First-principles data

We ran DFT (r2SCAN) on OsTc2WHf2 (space group P4/mmm, tetragonal) and found that its cell volume per atom is 16.4 Å³ per atom.
We ran DFT (r2SCAN) on BeLuF5 (space group I212121, orthorhombic) and found that its calculated density is 5.10 g/cm^3 and its atomization energy per atom is 5.76 eV/atom.
When Mg7Sr2As6 (space group P2/m, monoclinic) is calculated with the Wannier-Mott model (on r2SCAN's masses and permittivity), the Wannier-Mott exciton radius is 22.5 angstrom and the Eb (Wannier-Mott) is 0.043 eV.
We ran r2SCAN+rVV10 on NiTl2Se2 (space group Pbam, orthorhombic) and found that its cell volume per atom is 23.9 Å³ per atom.
We ran r2SCAN+rVV10 on LiMnP (space group P4/nmm) and found that its me* is 0.83 m0.
When MnCs2Br6 (space group Fm-3m, cubic) is calculated with r2SCAN+U+rVV10, the calculated density is 4.52 g/cm^3 and the decomposition energy ΔEd (compound minus competing phases) is 29 meV atom⁻¹.
When CsMoO2F3 (space group Imma) is calculated with hybrid DFT (HSE06), the calculated energy band gap is 5.29 eV.
When KSbSe2 (space group Cc) is calculated with r2SCAN+rVV10, the heat of formation is -0.78 eV/atom.
We ran DFT (r2SCAN) on AlTiCu2 (space group Fm-3m, cubic) and found that its lowest principal value of ρe-ph at 300 K from the r2SCAN functional is 15.46 μΩ cm, its ratio of the largest to the smallest principal resistivity calculated with r2SCAN is 1, its phonon contribution to the resistivity at 77 K (Ziman formula, r2SCAN meta-GGA) is 2.42 μΩ cm, its phonon-limited (1/ρ)(dρ/dT) at T = 300 K is 0.37 % per K, its Drude relaxation time at 300 K (r2SCAN) is 13.4 fs and its Drude plasma frequency calculated with r2SCAN is 4.85 eV.
We ran DFT (r2SCAN) on brucite-type cadmium hydroxide and found that its calculated density is 4.87 g/cm^3, its decomposition energy ΔEd (compound minus competing phases) is -23 meV atom⁻¹ and its atomization energy per atom is 3.44 eV/atom. Experiment gives it a density of 4.79 g/cm³ (hexagonal).
We ran DFT (r2SCAN) on Ag4Sc (space group I4/m, tetragonal) and found that its electron-phonon resistivity at 300 K is 9.8 μΩ cm.
We ran DFT (r2SCAN) on RbVMoO6 (space group Cc) (remark: without LO-TO splitting) and found that its top zone-centre optical mode is 950 cm⁻¹.
When ScI3Cl2 (space group C2/c) is calculated with r2SCAN+rVV10 (remark: without LO-TO splitting), the top zone-centre optical mode is 333 cm⁻¹.
When CaLi2TeI2 (space group R3m, rhombohedral) is calculated with r2SCAN+rVV10, the cell volume per atom is 31.7 Å³ per atom.
We ran DFT (r2SCAN) on RhTlS2 (space group R-3m, rhombohedral) and found that its heat of formation is -0.52 eV/atom.
We ran G0W0@r2SCAN on GaHg3OF7 (space group P3m1, trigonal) and found that its smallest vertical quasi-particle gap at the G₀W₀ level with an r²SCAN reference is 3.87 eV and its r2SCAN-based G0W0 direct–fundamental gap difference is 0.22 eV.
We ran an optimally tuned hybrid (PBE-based, with a spin-orbit correction) on Nb2AgNaO6 (space group R3, rhombohedral) and found that its min. direct gap minus Eg (optimally tuned hybrid DFT) is 0.14 eV.
We ran r2SCAN+rVV10 on ZnLaSbO (space group P4/nmm, tetragonal) and found that its magnetization M is 0.00 μ_B/atom.
When LiZn2 (space group Cmmm) is calculated with DFT (r2SCAN), the heat of formation is -0.16 eV/atom.
We ran r2SCAN+rVV10 on Cs2TeSe4 (space group C2/m, monoclinic) and found that its magnetization M is 0.00 μ_B/atom.
When PbBiO2Cl (space group P4/mmm) is calculated with DFT (r2SCAN), the magnetization M is 0.00 μ_B/atom.
When Cu4KSe3 (space group P4/mmm, tetragonal) is calculated with DFT (r2SCAN), the cell volume per atom is 19.4 Å³ per atom.
We ran an optimally tuned hybrid (PBE-based) on NaYO4 (space group Fddd, orthorhombic) and found that its tuned fraction of short-range exact exchange is 38.2 % and its Wannier spread Ω of the orbital used for tuning is 1.77 Å².
When NbPr3Sb5 (space group P63/mcm, hexagonal) is calculated with r2SCAN+rVV10, the highest plasma frequency ωp in any direction is 3.97 eV and the maximum-to-median ratio of the three principal plasma frequencies is 1.8.
When SrNdCrO4 (space group I4mm) is calculated with r2SCAN+U, the heat of formation is -3.14 eV/atom.
When PdK2Te2 (space group Immm, orthorhombic) is calculated with r2SCAN+rVV10 (remark: without LO-TO splitting), the top zone-centre optical mode is 197 cm⁻¹.
When YGeSbO6 (space group P312, trigonal) is calculated with HSE06, with faces that a learned potential relaxed and DFT didn't, the energy of formation of a 5 nm nanocrystal based on surface slabs optimised with an ML potential instead of DFT is -2.084 eV/atom.
When lithium dihydrogen arsenate (space group Fdd2, orthorhombic) is calculated with r2SCAN+rVV10, at 0 K, by one route, the Ps is 24.6 μC cm⁻².
We ran DFT-PBEsol on TiP-type zirconium monophosphide and found that its magnetization M is 0.00 μ_B/atom.
We ran DFT (r2SCAN) on Co4LaSi3P9 (space group R3, rhombohedral) and found that its calculated density is 5.08 g/cm^3, its decomposition energy ΔEd (compound minus competing phases) is 28 meV atom⁻¹, its atomization energy per atom is 4.56 eV/atom and its DOS at the Fermi level is 0.01 per eV per atom.
We ran DFT (r2SCAN) on Be2PbN2 (space group I4/mcm, tetragonal) and found that its calculated density is 6.87 g/cm^3, its decomposition energy ΔEd (compound minus competing phases) is 341 meV atom⁻¹ and its atomization energy per atom is 4.47 eV/atom.
When RuNbSb half-Heusler (temperature: 300) is calculated with DFT-PBEsol, the lattice thermal conductivity along the most conductive direction at 300 K from the Boltzmann transport equation with PBEsol is 21.93 W m⁻¹ K⁻¹, the lattice thermal conductivity along the least conductive direction at 300 K (BTE, PBEsol) is 21.93 W m⁻¹ K⁻¹, the max/min anisotropy ratio of κ_lat at 300 K from Boltzmann transport calculations using the PBEsol functional is 1.00, the directionally averaged isotopically pure lattice thermal conductivity κ_lat at 300 K from the Boltzmann transport equation with the PBEsol functional is 22.54 W m⁻¹ K⁻¹, the average fractional linewidth Γ/ω at T = 300 K from the phonon BTE with PBEsol force constants is 0.4 % and the relative contribution of phonon coherences to the lattice thermal conductivity at 300 K (BTE, PBEsol) is 0.0 %.